Computed values

Formula & Symmetry & Case & Functional & Remark & Result \\
\hline
Sc4In3YN8 & Pm, No. 6 & biaxial ε∥ = +1.6%, (001) plane & PBEsol & - & energy difference ΔE with respect to the unstrained lattice 7.701 meV atom⁻¹; mean in-plane stress (negative in compression) 6.419 GPa; hole effective mass mh* harmonically averaged over directions 0.725 mₑ \\
TiSi2O6 & C2, No. 5 & biaxial ε∥ = +0.75%, (001) plane & PET-MAD-S 1.6 (machine-learned potential) & without LO-TO splitting & highest Γ-point phonon frequency 1061 cm⁻¹ \\
BaCaHf2O6 & Pmm2 & - & PBEsol & - & formation energy from the elements -3.43 eV/atom \\
ordered Ga0.125Al0.875P & Pm, No. 6 & uniaxial [010] strain of +2%, laterally clamped & r2SCAN & - & hole effective mass mh* harmonically averaged over directions 0.447 mₑ; energy difference ΔE with respect to the unstrained lattice 4.110 meV atom⁻¹; applied uniaxial stress (σ > 0 for tension) 3.160 GPa \\
Sr2PbGeO6 & Fm-3m, No. 225 & - & PBEsol & - & average volume per atom 12.9 Å3/atom \\
HfZr2N3 & P-3m1, No. 164 & - & PET-MAD-S 1.6 (machine-learned potential) & - & formation energy from the elements -1.96 eV/atom \\
ordered Ge0.5Si0.5S2 & I-4, No. 82 & -1.5% uniaxial deformation along [001] & PBE+D3 & - & energy difference ΔE with respect to the unstrained lattice 0.307 meV atom⁻¹; applied uniaxial stress (σ > 0 for tension) -0.295 GPa \\
ordered Hf0.5Ti0.5O2 & P-421m, No. 113 & biaxial ε∥ = -1.6%, (110) plane & PBE & doubtful & energy difference ΔE with respect to the unstrained lattice 11.09 meV atom⁻¹ \\